DFT results

AlNaGeSe₄ (I4̄) by r²SCAN+rVV10 → formation energy from the elements -0.8 eV/atom
LiRbO (P4/nmm) by optB86b-vdW → formation energy from the elements -1.5 eV/atom
NaMgSb (F-43m) by r²SCAN+rVV10 → formation energy from the elements -0.6 eV/atom
Cu₂₄AsSe₆S₅ (P1) by DFT (PBEsol) → formation energy from the elements -0.1 eV/atom